Compound  Case  Functional  Remark  Result  experimental value
GaSb(110)/As2Se3(010)  -  r²SCAN+rVV10 with HSE06 band edges  -  valence offset (film less substrate) 1.17 eV; conduction offset (film less substrate) -0.18 eV  -
P4/nmm LaOCl(001) on Im-3m Nb(110)  -  r²SCAN+rVV10  this method missed its lab check  static permittivity of the film along the normal 10.5  -
tetragonal GeO2(100)/MoSe2(0001) interface  -  r²SCAN+rVV10  -  work of separation 0.32 J/m²; shortest distance across 3.15 Å; interface dipole 0.48 eV  -
diamond(001) contacted by TaMoN  -  r²SCAN  -  interface energy 3.56 J/m²  -
amorphous Hf0.7Ga0.3O1.85 on Ga2AsP  -  r²SCAN  a learned potential made the glass; this method failed its lab check  insulator density 7.637 g/cm³; insulator's optical permittivity 3.803  -
YScO3(100)/Ir(100) interface  -  r²SCAN+rVV10  this method missed its lab check  electronic permittivity of the film along the normal 4.43  -
hexagonal BN(0001)/Cu(111) interface  -  r²SCAN+rVV10  this method missed its lab check  static permittivity of the film along the normal 3.26  -
CdTe(001) contacted by Sn  -  r²SCAN with HSE06 band edges  this method failed a lab check: a barrier's change between two contacts on one III–V crystal; this method failed a lab check: a barrier's change between two nitrides or other such compounds on Si or Ge  electron barrier 0.37 eV; hole barrier 0.87 eV  the interface of Sn with CdTe: conduction band offset 0.26 eV (in size, (111) face, alpha-Sn on CdTe(111), photoemission), valence band offset 1.1 eV (in size, Sn is the alpha phase)
NiAl(110) on ScN(001) (rock salt structure)  -  r²SCAN+rVV10  this method failed its lab check  work of separation 1.44 J/m²; work of adhesion (at most twice the metal's surface energy) 1.44 J/m²; contact angle 106 degrees  -
Nb3In on Si(111)  -  r²SCAN  -  interface energy -0.15 J/m²  -
fluorine in an interstitial site at the Si0.5Ge0.5(001)/C49-TiSi2(010) interface  1.62×10¹⁴/cm²  HSE06  another sort of site lies lower; an idealized interface; the same calculation in r2SCAN failed its lab check  electron barrier 0.51 eV; hole barrier 0.42 eV  -
Cmcm ZrSi2(010) on P-6m2 WC(10-10)  -  r²SCAN+rVV10  -  work of separation 3.95 J/m²; shortest distance across 2.18 Å; contact potential -2.11 eV  -
NbAs(103)/Mg3BN3(10-10) interface  -  r²SCAN+rVV10  -  shortest distance across 1.98 Å; interface dipole 1.61 eV  -
Pm-3m TmAu(110) on P4/nmm SnO(001)  -  r²SCAN+rVV10  -  shortest distance across 2.90 Å; interface dipole -0.26 eV  -
Cr(111)/Ba4As2O(001) interface  -  r²SCAN+rVV10  -  shortest distance across 2.65 Å; interface dipole 1.72 eV  -
Fm-3m Rb2SnCl6(100) on Fm-3m RbCl(100)  -  r²SCAN+rVV10 with HSE06 band edges  -  valence offset (film less substrate) -0.02 eV; conduction offset (film less substrate) -2.54 eV  -
YSi(111)/HfSiS(001) interface  -  r²SCAN+rVV10  -  work of separation 1.11 J/m²; shortest distance across 2.61 Å; contact potential -1.06 eV  -
NiSi(111)/InGaO3(10-10) interface  -  r²SCAN+rVV10  this method failed a lab check: work of separation  work of separation 1.85 J/m²  -
Sn(100) coating on Nb-terminated NbB2(0001)  -  r²SCAN+rVV10  -  work of separation 3.43 J/m²; contact angle 0 degrees; spacing 2.31 Å  -
BaSi3–a-ZrO2 interface  -  r²SCAN  a learned potential made the glass; this method failed a lab check: effective work function on HfO₂  effective work function 3.568 eV  -
YH2(110)/FeAs2(010) interface  -  r²SCAN+rVV10  -  shortest distance across 2.53 Å; interface dipole -3.23 eV  -
BaO(100)/NaLuS2(10-14)  -  r²SCAN+rVV10 with HSE06 band edges  -  valence offset (film less substrate) -1.46 eV; conduction offset (film less substrate) -1.49 eV  -
TiB(210) on a hexagonal CdSe(10-10) substrate  -  r²SCAN+rVV10 with HSE06 band edges  this method failed a lab check: a barrier's change between two metals on one substrate  electron barrier -0.38 eV; hole barrier 1.84 eV  -
Li(110) coating on Pt2Si(101)  -  r²SCAN+rVV10  this method failed its lab check  work of separation 2.67 J/m²; work of adhesion (at most twice the metal's surface energy) 1.10 J/m²; contact angle 0 degrees  -
LaVO4(001)/OsSb2(010)  -  r²SCAN+rVV10 with HSE06 band edges  -  valence offset (film less substrate) -3.22 eV; conduction offset (film less substrate) 1.02 eV  -
I4/mmm ZrH2(101) on Cmcm BaPdS2(010)  -  r²SCAN+rVV10 with HSE06 band edges  this method failed a lab check: a barrier's change between two metals on one substrate  electron barrier 0.11 eV; hole barrier 1.09 eV  -
cubic La2O3(110)/Pt(110) interface  -  r²SCAN+rVV10  an idealized interface; this method failed its lab check  inverse interface capacitance with frozen ions -0.7 m²/F; added equivalent oxide thickness with frozen ions -0.2 Å  -
Ag(111) coating on polar orthorhombic hafnia-type HfO2(100)  -  r²SCAN+rVV10 with HSE06 band edges  -  electron barrier 1.71 eV  -
Fm-3m NaI(100) on P21/c La2SiO5(010)  -  r²SCAN+rVV10  -  work of separation 0.67 J/m²; shortest distance across 2.28 Å; interface dipole 0.99 eV  -
Zr5P2Se4 bilayer  -  r²SCAN+rVV10  -  normal stiffness 55.2 GPa/nm; shear stiffness 16.7 GPa/nm; gap between the layers' outermost nuclei 3.015 Å  -
ZnS0.0625Te0.9375/MgSe on CdSe(001)  -  HSE06+SOC  -  electron barrier from the first layer into the second -0.121 eV; hole barrier from the first layer into the second 1.625 eV; calculated first layer's gap 1.853 eV; calculated second layer's gap 3.356 eV  -
Sb2Te3(0001)/cubic ZrO2(111) interface  -  r²SCAN+rVV10  -  work of separation 0.31 J/m²; shortest distance across 3.25 Å; interface dipole 0.03 eV  -